DFT results

Formula & Space group & Theory & Energy at which direct absorption first reaches 1 per micrometre [eV] & Computed onset–gap separation (E_onset − E_gap) [eV] & Energy at which direct absorption first reaches 10 per micrometre [eV] & α_dir(589 nm) [per μm] & Ideal solar cell efficiency for a 0.5 μm thick absorber with direct absorption only [%] \\
\hline
KNa2P3O6N3H3·2H2O & P-1, #2 & r²SCAN shifted to the HSE06 gap & 7.80 & 1.13 & 8.43 & 0.00 & 0.0 \\